Compound & System & Method & Remark & Result \\
\hline
bare Ru(0001) & reaction Hf(NMe2)4 → Hf(NMe2)3* + NMe2* (Hf(NMe2)4 = tetrakis(dimethylamido)hafnium) at a full inhibitor layer of hexanethiol (bound by HexSH → C6H13S* + ½ H2; 5.7 per nm²), 1.57 nm² cell & rev-vdW-DF2//r²SCAN+rVV10 & not checked against measurements; from a constrained structure, not a true saddle; the inhibitors move aside, over an unknown barrier & apparent activation energy relative to the separated reactants 8.65 eV; activation energy from the adsorbed state 9.06 eV; change in transition-state energy due to the inhibitor (inhibited − uninhibited, most favorable site on each) 11.21 eV \\
non-crystalline SiO2 with 4.1 surface OH groups per square nanometer & reaction O-[C3H9Si]* + Ru(EtCp)(dmpd) → O-Ru(EtCp)* + [C3H9Si]dmpd (Ru(EtCp)(dmpd) = (2,4-dimethylpentadienyl)(ethylcyclopentadienyl)ruthenium) at a full inhibitor layer of (dimethylamino)trimethylsilane (bound by SiMe3(NMe2) + H* → SiC3H9* + C2H7N; 2.8 per nm²), 1.45 nm² surface unit cell & rev-vdW-DF2//r²SCAN+rVV10 & not checked against measurements; from a constrained structure, not a true saddle; one patch of a glass that a learned potential made; the slab has a lower form & apparent activation energy relative to the separated reactants 3.58 eV; activation energy from the adsorbed state 4.05 eV \\
bare W(110) & reaction SiH2(NEt2)2 → SiH(NEt2)2* + H* (SiH2(NEt2)2 = bis(diethylamino)silane) at a full inhibitor layer of (dimethylamino)trimethylsilane (bound by SiMe3(NMe2) → SiC5H14N* + ½ H2; 2.0 per nm²), less one molecule per cell,, 1.48 nm² cell & optB88-vdW//r²SCAN+rVV10 & not checked against measurements & apparent activation energy relative to the separated reactants -3.21 eV; activation energy from the adsorbed state 0.02 eV; change in transition-state energy due to the inhibitor (inhibited − uninhibited, most favorable site on each) 0.08 eV; energy change of reaction from isolated reactants to adsorbed products -3.44 eV \\
non-crystalline Al2O3 with 7.2 surface OH groups per square nanometer & reaction OH* + benzotriazole → C6H4N3* + H2O, 1.11 nm² surface unit cell & rev-vdW-DF2//r²SCAN+rVV10 & r2SCAN+rVV10 missed its lab check on barriers; a higher saddle may lie on the way; one patch of a glass that a learned potential made; other bonds change too; the slab has a lower form & apparent activation energy relative to the separated reactants -0.79 eV \\